Calculated properties

PbHfO3 (space group Pbam), at 300 K / DFT-r2SCAN / a-axis lattice thermal conductivity 1.0 W/m-K / κL,b 1.2 W/m-K / lattice thermal conductivity along the c axis 1.2 W/m-K
MgZnS₂ (space group P3m1, no. 156), temp. 600 K / DFT-r2SCAN / a-axis lattice thermal conductivity 8.1 W/m-K / κL,b 8.1 W/m-K / lattice thermal conductivity along the c axis 6.7 W/m-K
TlDyS₂ (space group R3̄m, no. 166), temp. 300 K / r2SCAN+rVV10 / a-axis lattice thermal conductivity 2.4 W/m-K / κL,b 2.4 W/m-K / lattice thermal conductivity along the c axis 1.4 W/m-K
Ca₂Zr₇O₁₆ (space group R3̄, no. 148), temp. 300 K / DFT-r2SCAN / a-axis lattice thermal conductivity 4.7 W/m-K / κL,b 4.7 W/m-K / lattice thermal conductivity along the c axis 4.5 W/m-K
Sm₃SbO₃ (space group C2/m, no. 12), temp. 300 K / DFT-r2SCAN / κph 2.7 W/m-K / isotopically pure lattice thermal conductivity 2.7 W/m-K / lattice thermal conductivity including grain-boundary scattering (100 nm grains) 2.0 W/m-K / phonon thermal diffusivity Dph 1.5 mm²/s / ρc_v 1.82 MJ/(m³ K) / heat-capacity-weighted relative anharmonic linewidth (% of phonon frequency) 3.0
CaZnOS (space group Cmc2₁, no. 36), temp. 600 K / DFT-r2SCAN / a-axis lattice thermal conductivity 3.8 W/m-K / κL,b 3.0 W/m-K / lattice thermal conductivity along the c axis 3.1 W/m-K
α-AlF3 (space group R-3c), at 600 K / DFT-r2SCAN / κph 10 W/m-K / isotopically pure lattice thermal conductivity 10 W/m-K / lattice thermal conductivity including grain-boundary scattering (100 nm grains) 9.0 W/m-K / phonon thermal diffusivity Dph 2.8 mm²/s / ρc_v 3.54 MJ/(m³ K) / heat-capacity-weighted relative anharmonic linewidth (% of phonon frequency) 2.5
MoB-type WB, temp. 600 K / DFT-r2SCAN (remark: metallic, and in good metals electrons carry most of the heat; by r2SCAN, their part is 49 W/(m K) at 300 K; the lattice part leaves out scattering by electrons, so may be too high) / a-axis lattice thermal conductivity 13 W/m-K / κL,b 13 W/m-K / lattice thermal conductivity along the c axis 10 W/m-K